Calculated properties

crystal & space group & system & theory & remark & result & experiment \\
\hline
MgSnS2 & - & sheet, +4% uniaxial strain along a shortest lattice vector & DFT-r2SCAN & - & avg. NN distance rNN 2.466 Å; vertical distance between the top and bottom atoms 4.664 Å; d_min(Mg–first shell) 2.326 Å; longest center-to-vertex distance in the Mg coordination polyhedron 2.332 Å; transverse in-plane strain ε_trans -2.670 % & - \\
Ni2Pd2GeSi3 & Pm & +1.5% [001] uniaxial strain & DFT-PBE & - & lattice constant a 5.469 Å; b-axis length 3.412 Å; lattice constant c 6.053 Å; crystallographic density Dx 7.162 g/cm^3; avg. NN distance rNN 2.362 Å; d_min(Ge–first shell) 2.427 Å & - \\
MgO & Fm-3m & +0.75% uniaxial strain along [110] & PBE+D3(BJ) & - & mh* (harmonic average over directions) 0.860 m₀; total energy per atom referenced to zero strain 0.428 meV per atom; uniaxial normal stress (compression negative) 2.309 GPa & - \\
ordered Si1.5Sn0.5C & P3m1 & - & DFT-r2SCAN & - & mean atomic volume 15.8 Å³/atom & - \\
L12 Ga3Sc & - & - & PET-OMat-S (machine-learned potential) & - & bulk modulus 72 GPa & - \\
PdRuMn6 & P-6m2 & - & MACE-MPA-0 (machine-learned potential) & - & polycrystalline shear modulus in the Voigt-Reuss-Hill approximation 73.31 GPa; Young's modulus (Voigt–Reuss–Hill average) 164.0 GPa; elastic modulus C11 196.9 GPa; elastic modulus C12 34.46 GPa; elastic modulus C13 0.76 GPa; elastic modulus C33 182.9 GPa & - \\
Zr2SrBaO6 & Fm-3m & - & DFT-PBEsol & - & conduction-band effective mass 0.48 m₀ & - \\
ordered Zr0.25Ti0.75O2 & C222 & +0.5% [010] uniaxial strain & rev-vdW-DF2 & doubtful & mh* (harmonic average over directions) 2.645 m₀ & - \\
Li3PS4 & I-42m & - & DFT-r2SCAN & - & mean atomic volume 19.5 Å³/atom & - \\
ordered Ge0.75Si0.25O2 & C2/m & +2% [001] uniaxial strain & rigid-ion Morse (force field) & - & mean atomic volume 9.2 Å³/atom & - \\
TiZr2HfO8 & I-42m & biaxial ε∥ = -1%, (110) plane & DFT-PBEsol & without LO-TO splitting & top zone-centre optical mode 734 cm⁻¹ & - \\
Li5Sb & R32 & biaxial ε∥ = -0.8%, (0001) plane & DFT-PBE & - & εzz (z normal to the (0001) plane) 0.219 % & - \\
SnGeSSe & Pmc21 & +2% biaxial strain in (001), no Poisson relaxation & rev-vdW-DF2 & - & conduction-band effective mass 0.28 m₀ & - \\
TaPb2FeO6 & Fm-3m & -3% [001] uniaxial strain, lateral dimensions fixed & DFT-PBE & not the ground state & net magnetic moment μ 0.49 μB per atom & - \\
ordered In0.25Ga0.75Sb & P-4m2 & - & PET-MAD-S 1.6 (machine-learned potential) & - & heat of formation -0.22 eV per atom & - \\
carobbiite (potassium fluoride) & - & -2% [001] uniaxial strain & r²SCAN+D3(BJ)-ATM & - & total (electronic + ionic) dielectric constant 5.2 & unstrained KF (Fm-3m): static permittivity = 5.5 (table mostly at 300 K) \\